Calculations on Sr on the Si site (Sr_Si) in zinc-blende SiC (1 × 10^20 defects per cm^3, each with charge +2 and 2 unpaired electrons, no phonon scattering by free carriers) with r2SCAN + T-matrix and Boltzmann transport (remark: this method missed its lab check on dopants that give free carriers; the defect's scattering is probably a little low; leaves out scattering by the defect's spin or reorientation; may not be converged in the phonon mesh) yield a lattice thermal conductivity at 300 K (free paths limited by boundaries to 20 nm) of 28.8 W/(m K), a lattice thermal conductivity at 300 K (free paths limited by boundaries to 100 nm) of 61.0 W/(m K) and a lattice thermal conductivity at 300 K (free paths limited by boundaries to 1000 nm) of 95.1 W/(m K).
With B2GP-PLYP-D3(BJ)//ωB97X-D3(BJ), we obtain for gaseous BiPh (name: phenylbismuth) (remark: the singlet is spin-contaminated, so the true gap is probably about twice this) an electronic energy of the singlet relative to the triplet of 0.27 eV.
Calculations on the O-site N dopant in amorphous InGaZnO (In/Ga/Zn = 10/1/1) (averaged over sites) with DD-PBE0 (remark: a learned potential made the glass; not checked against measurements, and a related check on crystals missed) yield a transition level below conduction band (+1/-1) of 0.70 eV and a transition level above valence band (+1/-1) of 2.04 eV.
Calculations on In on Ni's site in NiSi (space group Pnma) with PBEsol + defect scattering theory (remark: not checked against measurements; may not be converged with the cell's size) yield a residual resistivity in the dilute limit (averaged over directions) of 8.47 μΩ cm per at.%.
With r2SCAN meta-GGA, we obtain for an O atom (bonded to 3 In at 2.02 to 2.16 Å) in amorphous multicomponent oxide with In, Ga and Zn cations in a mole ratio of 2:1:1 (no defects, quench #4) (remark: such values missed their lab check; a learned potential made the glass) a quadrupole coupling C_Q of ¹⁷O of 4.48 MHz and a field-gradient asymmetry η of 0.16.
With r2SCAN on r2SCAN+rVV10 geometries, we obtain for a surface Ir atom (bonded to O and 9 Ir, and to I of the adsorbate; 1.2 Å below the adsorbate-free surface's top heavy atom; one of 2 alike) beside reacted SiH2I2 (split into HISi (on Ir and O), OH (with O from the slab, with no bond to the surface) and I (on Ir)) on Ir(111) slab with a p(2×2) array of O adatoms in threefold fcc positions (¼ monolayer) (surface concentration Γ = 0.98 nm⁻²) (remark: other products may be lower) a Bader charge of Ir (ground state) of 0.20 e and a Bader charge of Ir (with the core hole, counting its charge) of 0.04 e.
Calculations on the aqueous equilibrium [MoO(OH)(H2O)4]²⁺ ⇌ [MoO(OH)2(H2O)3]⁺ + H⁺ with ωB97M-V/SMD//B3LYP-D4 with 12 explicit outer waters (remark: this method missed its lab check; the method's mean absolute error on like measurements is 1.6 log units) yield a pKa at 25 °C of 0.0 and a standard Gibbs energy of reaction at 25 °C of 0.1 kJ/mol.
With r2SCAN meta-GGA, we obtain for Ti on the Al site (Ti_Al) in tetragonal intermetallic Al₃Zr (space group I4/mmm, No. 139) (Al 4c site, D0_23 structure) (remark: it's magnetic in only some functionals) a relaxation volume (200-site supercell) of 5.9 Å³, a distance from the defect atom to the nearest Al atom of 2.81 Å, a Bader charge of the Ti defect atom of 0.81 e and a local magnetic moment of the Ti defect atom along the cell's of 1.04 μB.
With r2SCAN with semicore states, we obtain for an O atom (bonded to 1 Ga and 3 Zn at 1.84 to 2.03 Å) in amorphous multicomponent oxide with In, Ga and Zn cations in a mole ratio of 2:2:1 (no defects, quench #4) (remark: such values missed their lab check; a learned potential made the glass) a quadrupole coupling C_Q of ¹⁷O of -2.33 MHz.
With r2SCAN meta-GGA, we obtain for an N vacancy with added 2 F near the interface of Si3N4 on Si(001) (0.1 Å into the Si from interface 1) (remark: one site in one model; one charge is only metastable; the same calculation in HSE06 missed its lab check) a transition level above valence band of Si (0/-1) of 1.03 eV.
Calculations on a metal with a share of the trapped electrons at interstitial H (charge -1; with two electrons trapped on metals) in amorphous multicomponent oxide with In, Ga and Zn cations in a mole ratio of 4:1:1 with HSE06 ΔSCF on r2SCAN geometries (remark: not checked against measurements; a learned potential made the glass; without the cell's charged background, about 0.2 eV higher per unit of positive charge; some sites may ionize in a larger cell; some sites aren't minima in HSE06; most sites include a lasting rearrangement of the glass; most sites are probably less stable than at charge +1) yield a core-level In 3d binding-energy shift (relative to its element's mean in the defect-free film, mean over 23 sites where that is In) of -0.40 eV, a core-level In 3d binding-energy shift (relative to its element's mean in the defect-free film, lowest of 23 sites where that is In) of -0.86 eV, a core-level In 3d binding-energy shift (relative to its element's mean in the defect-free film, highest of 23 sites where that is In) of 0.16 eV, a core-level In 3d binding-energy shift (relative to its element's mean in the defect-free film, mean over the 4 sites where it's bonded to 3 O) of -0.18 eV, a core-level In 3d binding-energy shift (relative to its element's mean in the defect-free film, mean over the 15 sites where it's bonded to 4 O) of -0.45 eV and a core-level In 3d binding-energy shift (relative to its element's mean in the defect-free film, mean over the 4 sites where it's bonded to 5 O) of -0.42 eV.
With transition-state theory on rev-vdW-DF2//r2SCAN+rVV10, we obtain for the reaction [C4H9O3P]H* + HfCl4 → [C4H9O3P]HfCl3* + HCl at a full inhibitor layer of butylphosphonic acid (bound by BuPO3H2 + OH* → PC4H10O3* + H2O; 3.4 per nm²) on amorphous SiO₂ with 4.1 OH/nm² (lateral cell area 1.45 nm², under 10 Pa of gas) (remark: not checked against measurements; an unconfirmed saddle; one patch of a glass that a learned potential made; the slab has a lower form; with estimated vibrations) a Arrhenius activation energy of the reaction from the adsorbed state (250 °C) of 0.78 eV, a log10 of the rate constant of the reaction from the adsorbed state in s⁻¹ (250 °C) of 5.6 and a log10 of the reaction probability per collision (250 °C) of 0.0.
Calculations on CH2CCCHCHC adsorbed on Al/Ir-terminated IrAl(110) with RPBE//rev-vdW-DF2 (remark: the same calculation in rev-vdW-DF2 missed its lab check) yield a formation energy (against CH4(g) and H2(g)) of 9.03 eV.
Calculations on the F–C complex (F_O–C_O) in monoclinic HfO₂ (space group P2₁/c, No. 14) (charge 0, spin 1/2, on the O site with 4 Hf at a mean 2.20 Å and the O site with 3 Hf at a mean 2.08 Å, about C1 symmetry, nucleus: Hf with 5 O at 2.02 to 2.27 Å, 1 C at 2.19 Å and 1 F at 2.34 Å, 2.19 Å from the atom with the most spin) with PBEsol on HSE06 geometries (remark: this charge is never the stable one) yield a net spin on the atom (in its Voronoi cell) of 0.032 electrons.
With LDA on r2SCAN+rVV10 geometries, we obtain for the 180° domain wall on (10-10) in wurtzite Ga0.583Y0.417N (the zigzag inversion boundary IDB*, one random arrangement of 216 sites) (remark: not checked against measurements; the walls aren't all flat) a wall energy of 150 mJ/m² and a mean barrier for the wall to move one step, held flat of 213 mJ/m².
Calculations on gaseous Ag(CO) (name: carbonylsilver) with PBE0-D3(BJ)//ωB97X-D3(BJ) (remark: not checked against measurements) yield a vertical ionization energy of 7.16 eV, an adiabatic ionization energy of 6.60 eV, a vertical electron affinity of 1.04 eV, an adiabatic electron affinity (the anion is in loosely held pieces) of 1.11 eV and an anion vertical detachment energy (the anion is in loosely held pieces) of 1.19 eV.
Calculations on Al on Zr's site next to F on O's site in monoclinic ZrO2 (space group P21/c) (charge 0, on the O site with 3 Zr at 2.05 to 2.16 Å) with r2SCAN meta-GGA yield a Bader charge of O (one atom 3.0 Å from the defect's centre) of -1.44 e, a Bader charge of Zr (one atom 3.2 Å from the defect's centre) of 2.67 e, a Bader charge of O (one atom 3.3 Å from the defect's centre) of -1.36 e, a Bader charge of O (one atom 3.4 Å from the defect's centre) of -1.30 e, a Bader charge of O (one atom 3.6 Å from the defect's centre) of -1.35 e and a Bader charge of O (one atom 3.7 Å from the defect's centre) of -1.30 e.
Calculations on Ni(tmeda)(C2H5)Cl adsorbed on Al/Ni-terminated NiAl(110) (tmeda: tetramethylethylenediamine) with rev-vdW-DF2 (remark: this method missed its lab check) yield a formation energy (against Ni(s), CH4(g), NH3(g), HCl(g) and H2(g)) of 5.86 eV.
With r2SCAN meta-GGA, we obtain for a F interstitial defect (Fᵢ) in tetragonal WSi₂ (tungsten silicide) (space group I4/mmm, No. 139) a relaxation volume (225-site supercell) of 17.1 Å³, a distance from the defect atom to the nearest Si atom of 1.57 Å and a Bader charge of the F defect atom of -0.99 e.
With RPBE on rescaled r2SCAN geometries, we obtain for an added chlorine atom in amorphous Ta₂N (in one cell, at the highest saddle of the easiest endless path, with nearby atoms Ta 2.33, Ta 2.45, Ta 2.54, N 2.55, N 2.59, Ta 2.77, Ta 2.79 Å away, without zero-point energy) (remark: not checked against measurements; a saddle's energy may be too low, if the glass itself settled; an unconverged hop may be higher; for H in metallic glasses such barriers are mostly above the measured ones; a learned potential made the glass) an activation energy of permeation (per atom, from Cl2 gas) of 2.76 eV.
With r2SCAN+rVV10 on rev-vdW-DF2 geometries, we obtain for single Ta atom on freestanding 1H-TaS₂ monolayer with one S vacancy in the top S layer (remark: not checked against measurements; noisy, as this method makes the sheet falsely magnetic) a barrier to pass through the sheet from where it lands (from above) of 2.07 eV and a barrier to pass through the sheet from where it lands (from below) of 1.88 eV.
With DFT-LDA, we obtain for polar orthorhombic (Pca21) ZrO2 with Al on 6.25% of the cation sites and compensating vacancies on 1.56% of the O sites ((001) film at -1% biaxial strain, one quasi-random Zr30Al2O63 cell) (remark: not checked against measurements) a calculated band gap (counting any defect levels) of 3.61 eV.
Calculations on the conversion of cyclo[CH(SiI)CHCHCHCH](ads) to Cp(ads) and SiI(ads) on TiSi(210) terminated by silicon (cell setting b < c < a) with r2SCAN+rVV10//rev-vdW-DF2 (remark: not checked against measurements) yield a reaction energy (each species adsorbed separately) of -0.12 eV.
With ωB97M-V//PBE0-D3(BJ), we obtain for gaseous [V(OiPr)4]2 (remark: a ground state's spin is unsure) a ground-state spin multiplicity of 3.